Simulation summary

Compound & Space group & Functional & Mean atomic volume [A^3/atom] \\
\hline
monoclinic Zr$_3$Te$_4$ & Pm & r2SCAN+D4 & 27.1 \\
trigonal Bi$_2$Cd$_2$Ba & P$\bar{3}$m1 & r2SCAN+rVV10 & 34.1 \\